{"compound": "gas-phase reaction TaF4(NMe2) → TaHF4 + MeN=CH2", "method": "transition-state theory on ωB97M-V//PBE0-D3(BJ)", "remark": "not checked against measurements; the saddle lies below the separated products", "common logarithm of the unimolecular rate coefficient in the high-pressure limit (s⁻¹), 400 °C": -1.1}